DFT results

interstitial H near the HfO₂/Ge(001) interface, 1.2 Å into the Ge from interface 2, the lower (001) face of Ge against HfO2, bonded to 1 O at charge +1, bonded to 1 O at charge -1; hybrid DFT (HSE06) (remark: one site in one model; a metastable level; includes a wider rearrangement of the stack; the H stays a proton, with its electrons on the stack's own atoms; its depth differs with its charge; this method missed its lab check; includes rebonding); energy level above the valence band of germanium for a vertical change of charge state from 0 to -1: 0.76 eV; Franck-Condon shift in the final state of the 0 → -1 charge transition: 0.51 eV; energy level above the valence band of germanium for a vertical change of charge state from -1 to 0: 0.14 eV; Franck-Condon shift in the final state of the -1 → 0 charge transition: 0.11 eV; mass-weighted atomic displacement on charge capture or emission, ΔQ (0/-1): 7.9 amu^½ Å